DFT results

MACE-MPA-0 (machine-learned potential) run on Ti6CN2O3 (C2/m) finished: bulk modulus = 212 GPa